Al4P3Sb [R3m, no. 160]
functional: hybrid DFT (HSE06)
remark: doubtful: it includes the strain energy of another functional's geometry
formation energy from the elements: -0.6 eV per atom

B6P2AsSb3 [P3m1]
functional: hybrid DFT (HSE06)
formation energy from the elements: 0.1 eV per atom

Mg3Ru [P6_3/mmc, no. 194]
functional: hybrid DFT (HSE06)
formation energy from the elements: 0.0 eV per atom

BeHg2Te3 [Cmc2_1, no. 36]
functional: r2SCAN+D3(BJ)-ATM
formation energy from the elements: -0.3 eV per atom

Cs2Sb2STe2Se [P1]
functional: hybrid DFT (HSE06)
formation energy from the elements: -0.7 eV per atom

AgPbIrH6 [P3m1, no. 156]
functional: DFT (LDA)
remark: doubtful: it includes the strain energy of another functional's geometry
formation energy from the elements: 0.0 eV per atom

CaHfAu2 [P4/mmm, no. 123]
functional: PET-OMat-S (machine-learned potential)
formation energy from the elements: -0.6 eV per atom

Sc3Zn2Ga [P-3m1, no. 164]
functional: AM05
remark: doubtful: it includes the strain energy of another functional's geometry
formation energy from the elements: -0.5 eV per atom

BaZnO2 [P3_121, no. 152]
functional: optB86b-vdW
formation energy from the elements: -2.3 eV per atom

GaNbO4 [Pnc2]
functional: optB88-vdW
remark: doubtful: it includes the strain energy of another functional's geometry
formation energy from the elements: -2.6 eV per atom

YHI2 [P63/mmc]
functional: SCAN+rVV10
remark: doubtful: it includes the strain energy of another functional's geometry
formation energy from the elements: -1.6 eV per atom

TaNb2N3 [Amm2]
functional: DFT (r2SCAN)
formation energy from the elements: -1.3 eV per atom

InGaAlSb3 [Cc]
functional: hybrid DFT (HSE06)
formation energy from the elements: -0.2 eV per atom

Nb4Ru3Al [P4/mmm, no. 123]
functional: PET-OMAD-S (machine-learned potential)
formation energy from the elements: -0.2 eV per atom

Sc2TeSe [P-6m2, no. 187]
functional: rev-vdW-DF2
remark: doubtful: it includes the strain energy of another functional's geometry
formation energy from the elements: -1.4 eV per atom

YScO3 [Imma]
functional: r2SCAN+D3(BJ)-ATM
formation energy from the elements: -3.8 eV per atom

KCl2 [I4/mmm, no. 139]
functional: PBEsol+D3(BJ)
formation energy from the elements: -1.7 eV per atom

BaCd3Te4 [P4/mmm, no. 123]
functional: DFT (r2SCAN)
formation energy from the elements: -0.7 eV per atom

GaAl3As4 [P2/m, no. 10]
functional: DFT (r2SCAN)
formation energy from the elements: -0.2 eV per atom

YScGa2N4 [C2/m, no. 12]
functional: r2SCAN+D3(BJ)-ATM
formation energy from the elements: -1.1 eV per atom

IrPtCuGa [F-43m, no. 216]
functional: hybrid DFT (HSE06)
formation energy from the elements: -0.4 eV per atom

La3TeS2 [P-3m1, no. 164]
functional: DFT (PBEsol)
formation energy from the elements: -2.0 eV per atom

BaTiTa2O8 [P-3m1, no. 164]
functional: r2SCAN+rVV10
formation energy from the elements: -3.1 eV per atom

CsRbN3I [P42_12, no. 90]
functional: PET-MAD-S 1.6 (machine-learned potential)
formation energy from the elements: -0.8 eV per atom